Crystal & Space group & Case & Functional & Remark & Result \\
\hline
rutile stannic oxide & - & Co dopant on a Sn site, neutral charge state, 1 unpaired electron, defect concentration 1 × 10²⁰ cm⁻³ & PBEsol (partly with r2SCAN force constants) + T-matrix and Boltzmann transport & the same calculation in r2SCAN missed its lab check; leaves out scattering by the defect's spin or reorientation; sensitive to a small gap between the defect's levels & mean phonon-defect scattering rate from the force-constant change alone (1.5 THz) 0.38 ns⁻¹; mean phonon-defect scattering rate from the force-constant change alone (2 THz) 1.4 ns⁻¹; mean phonon-defect scattering rate from the force-constant change alone (3 THz) 40 ns⁻¹; mean phonon-defect scattering rate from the force-constant change alone (4 THz) 47 ns⁻¹; mean phonon-defect scattering rate from the force-constant change alone (6 THz) 54 ns⁻¹; mean phonon-defect scattering rate from the force-constant change alone (8 THz) 84 ns⁻¹ \\
zinc-blende gallium(III) phosphide & - & B at an interstitial site, charge state +1, free-carrier scattering neglected, defect concentration 1 × 10²⁰ cm⁻³ & PBEsol (partly with r2SCAN force constants) + T-matrix and Boltzmann transport & the same calculation in r2SCAN missed its lab check on dopants that give free carriers; the defect's scattering is probably a little low; from a small supercell, whose images affect the defect strongly & mean phonon-defect scattering rate from the force-constant change alone (0.5 THz) 0.15 ns⁻¹; mean phonon-defect scattering rate from the force-constant change alone (1 THz) 5.8 ns⁻¹; mean phonon-defect scattering rate from the force-constant change alone (1.5 THz) 130 ns⁻¹; mean phonon-defect scattering rate from the force-constant change alone (2 THz) 74 ns⁻¹; mean phonon-defect scattering rate from the force-constant change alone (3 THz) 65 ns⁻¹ \\
monoclinic zirconium dioxide & - & N dopant on an O site, three-coordinate oxygen site, charge state -1, defect density 1 × 10^20 cm^-3, without electron-phonon scattering & HSE06 (partly with r2SCAN force constants) + T-matrix and Boltzmann transport & the same calculation in r2SCAN missed its lab check on dopants that give free carriers; the defect's scattering is probably a little low; the host's anharmonic force constants fit less well than usual & mean phonon-defect scattering rate from the force-constant change alone (1.5 THz) 0.13 ns⁻¹; mean phonon-defect scattering rate from the force-constant change alone (2 THz) 0.42 ns⁻¹ \\
4H-silicon carbide & - & Co at an interstitial site, 4H, Q = +1, 2 unpaired e⁻, carrier–phonon scattering omitted, 1e20 cm⁻³ defects & PBEsol (partly with r2SCAN force constants) + T-matrix and Boltzmann transport & the same calculation in r2SCAN missed its lab check on dopants that give free carriers; the defect's scattering is probably a little low; leaves out scattering by the defect's spin or reorientation & mean phonon-defect scattering rate from the force-constant change alone (2 THz) 0.031 ns⁻¹; mean phonon-defect scattering rate from the force-constant change alone (3 THz) 0.17 ns⁻¹; mean phonon-defect scattering rate from the force-constant change alone (4 THz) 0.59 ns⁻¹; mean phonon-defect scattering rate from the force-constant change alone (6 THz) 5.7 ns⁻¹; mean phonon-defect scattering rate from the force-constant change alone (8 THz) 57 ns⁻¹; mean phonon-defect scattering rate from the force-constant change alone (12 THz) 78 ns⁻¹ \\
bixbyite In2O3 & Ia-3 & Mn on In's site, C2-symmetric In site, charge +2, 2 unpaired electrons, no free-carrier scattering, 1e20 defects/cm³ & PBEsol (partly with r2SCAN force constants) + T-matrix and Boltzmann transport & the same calculation in r2SCAN missed its lab check on dopants that give free carriers; the defect's scattering is probably a little low; leaves out scattering by the defect's spin or reorientation & mean phonon-defect scattering rate from the force-constant change alone (0.5 THz) 0.037 ns⁻¹; mean phonon-defect scattering rate from the force-constant change alone (1 THz) 0.58 ns⁻¹; mean phonon-defect scattering rate from the force-constant change alone (1.5 THz) 3.1 ns⁻¹; mean phonon-defect scattering rate from the force-constant change alone (2 THz) 14 ns⁻¹; mean phonon-defect scattering rate from the force-constant change alone (3 THz) 94 ns⁻¹; mean phonon-defect scattering rate from the force-constant change alone (4 THz) 87 ns⁻¹ \\
wurtzite ZnO & P63mc & Pt on Zn's site, neutral, 2 unpaired electrons, Pt relaxed off the site, 1e20 defects/cm³ & r2SCAN + T-matrix and Boltzmann transport & this method missed its lab check; leaves out scattering by the defect's spin or reorientation; the longest shear waves are probably too slow; rough, as an atom is too loosely held to be harmonic & mean phonon-defect scattering rate from the force-constant change alone (0.5 THz) 2.4 ns⁻¹; mean phonon-defect scattering rate from the force-constant change alone (1 THz) 220 ns⁻¹ \\